First-principles data

r2SCAN predicts that CClN [Pmmn] (remark: doubtful) has a hole conductivity effective mass (directional harmonic mean) of 4.519 mₑ. MS2 predicts that Ba3GeO5 [P-43m] (remark: doubtful) has a hole conductivity effective mass (directional harmonic mean) of 1.032 mₑ. SCAN gives PbAg2GeO4 [I222] (pressure: 4 GPa) a hole conductivity effective mass (directional harmonic mean) of 0.843 mₑ. LDA predicts that PbZnSSe [P63mc] has a hole conductivity effective mass (directional harmonic mean) of 0.603 mₑ. r2SCAN predicts that LaSc3O6 [Imm2] has a hole conductivity effective mass (directional harmonic mean) of 1.129 mₑ. PBEsol predicts that Li2BeSiTe4 [P1] (ε_biax = +3% in the (001) plane) (remark: doubtful) has a hole conductivity effective mass (directional harmonic mean) of 0.625 mₑ. r2SCAN+D4 predicts that C7H6N4Te [P-1] has a hole conductivity effective mass (directional harmonic mean) of 2.838 mₑ. PBEsol predicts that ordered In0.5Ga1.5O3 [Cm] (remark: doubtful) has a hole conductivity effective mass (directional harmonic mean) of 1.537 mₑ. LDA gives C4H5ClN2O4 [P21/c] (pressure: 6 GPa) (remark: doubtful) a hole conductivity effective mass (directional harmonic mean) of 4.727 mₑ. r2SCAN+rVV10 predicts that Ge2H12Al2N2 [P21/c] has a hole conductivity effective mass (directional harmonic mean) of 1.478 mₑ. PBEsol gives ilmenite-type zinc metatitanate (ε_biax = +3% in the (0001) plane) (remark: doubtful) a hole conductivity effective mass (directional harmonic mean) of 1.646 mₑ. rSCAN gives MgGeO3 [P21/m] a hole conductivity effective mass (directional harmonic mean) of 3.105 mₑ. r2SCAN predicts that SrLiSb [P63/mmc] has a hole conductivity effective mass (directional harmonic mean) of 0.245 mₑ, a Hill shear modulus of 29.73 GPa, an aggregate Young's modulus Y (VRH) of 69.81 GPa, an elastic stiffness constant C11 of 84.26 GPa and an elastic stiffness constant C12 of 14.50 GPa. r2SCAN+D3(BJ) predicts that C4Br2F6Te [C2/c] (pressure: 4.5 GPa) has a hole conductivity effective mass (directional harmonic mean) of 1.539 mₑ. PBEsol+D3 gives CsKZn2Sb2 [P-3m1] a hole conductivity effective mass (directional harmonic mean) of 0.097 mₑ. MS2 gives GaSbO4 (gallium antimonate) [Pnc2] (remark: doubtful) a hole conductivity effective mass (directional harmonic mean) of 1.669 mₑ. PBEsol predicts that Cs2PbTe2 [Ibam] ((001)-plane biaxial strain: +2.4%, cell clamped out of plane) (remark: doubtful) has a hole conductivity effective mass (directional harmonic mean) of 0.915 mₑ. r2SCAN predicts that PbHfS3 [R3c] (-2.4% biaxial strain in the (0001) plane, other dimensions held) has a hole conductivity effective mass (directional harmonic mean) of 0.624 mₑ and a mean in-plane stress σ_∥ (positive = tensile) of -5.497 GPa. r2SCAN gives CdZn6S7 [R3m] a hole conductivity effective mass (directional harmonic mean) of 0.634 mₑ. SCAN gives C2H5O3Re [P21/c] (pressure: 3 GPa) (remark: doubtful) a hole conductivity effective mass (directional harmonic mean) of 4.448 mₑ. r2SCAN+D3(BJ) predicts that V2Se5 [Pmmn] has a hole conductivity effective mass (directional harmonic mean) of 0.771 mₑ. r2SCAN+D4 gives C16H28CuN2O2 [C2/c] (ε_biax = -2.25% in the (100) plane) (remark: doubtful) a hole conductivity effective mass (directional harmonic mean) of 6.332 mₑ. HSE06+D3(BJ) predicts that C6F4Cl2 [P21/c] (remark: doubtful) has a hole conductivity effective mass (directional harmonic mean) of 5.092 mₑ. r2SCAN+rVV10 gives MoH3F3 [R3m] (pressure: 12 GPa) a hole conductivity effective mass (directional harmonic mean) of 1.560 mₑ.